Computed values

crystal & space group & method & remark & net magnetic moment [μB per atom] \\
\hline
RbAgNO3F & #34 & r2SCAN & - & 0.0 \\
Be8Pd7Fe & #214 & r2SCAN & the magnetic order is undecided & 0.0 \\
ZnNiAsBr & #11 & r2SCAN+rVV10 & - & 0.0 \\
Ni2SrN2 & #141 & r2SCAN & - & 0.0 \\